Task: estimate the DFT (r2SCAN) result for MgHf2Pd3 (P-3m1).
Answer: interband ε2 (0.5 eV) 119, interband ε2 (0.75 eV) 46, interband ε2 (1 eV) 23, interband ε2 (1.25 eV) 13, interband ε2 (1.5 eV) 8.6 and interband ε2 (2 eV) 6.5

Q: What does DFT (r2SCAN) give for CaYPt4 (F-43m)?
A: The interband ε2 (0.5 eV) is 39, the interband ε2 (0.75 eV) is 58, the interband ε2 (1 eV) is 34, the interband ε2 (1.25 eV) is 33, the interband ε2 (1.5 eV) is 19 and the interband ε2 (2 eV) is 20.

Q: What does DFT (r2SCAN) give for Sr2Pt2Zn3 (C2/m)?
A: The interband ε2 (3 eV) is 7.4 and the interband ε2 (5 eV) is 4.8.

Q: What does DFT (r2SCAN) give for Au5Sb (P-62m)?
A: The interband ε2 (3 eV) is 12 and the interband ε2 (5 eV) is 5.3.

Q: What does DFT (r2SCAN) give for Sc4Ir3In (P4/mmm)?
A: The interband ε2 (0.5 eV) is 43, the interband ε2 (0.75 eV) is 54, the interband ε2 (1 eV) is 46, the interband ε2 (1.25 eV) is 30, the interband ε2 (1.5 eV) is 19 and the interband ε2 (2 eV) is 9.5.

Q: What does DFT (r2SCAN) give for YMg2Au4Ga (R-3m)?
A: The interband ε2 (3 eV) is 8.2 and the interband ε2 (5 eV) is 5.5.

Q: What does DFT (r2SCAN) give for Sr2NiIrGa4 (Amm2)?
A: The interband ε2 (3 eV) is 8.1 and the interband ε2 (5 eV) is 6.1.

Q: What does DFT (r2SCAN) give for Ni6ZnB2 (Immm)?
A: The interband ε2 (3 eV) is 10 and the interband ε2 (5 eV) is 6.9.

Q: What does DFT (r2SCAN) give for filled skutterudite LaCo4P12?
A: The interband ε2 (3 eV) is 22 and the interband ε2 (5 eV) is 15.

Task: estimate the DFT (r2SCAN) result for Sc4MgPd5 (P4/mmm).
Answer: interband ε2 (3 eV) 5.1 and interband ε2 (5 eV) 13

Q: What does DFT (r2SCAN) give for Mg5Zr (C2/m)?
A: The interband ε2 (0.5 eV) is 98, the interband ε2 (0.75 eV) is 55, the interband ε2 (1 eV) is 45, the interband ε2 (1.25 eV) is 35, the interband ε2 (1.5 eV) is 32 and the interband ε2 (2 eV) is 23.

Q: What does DFT (r2SCAN) give for ScNiSn3 (Cmmm)?
A: The interband ε2 (3 eV) is 16 and the interband ε2 (5 eV) is 8.5.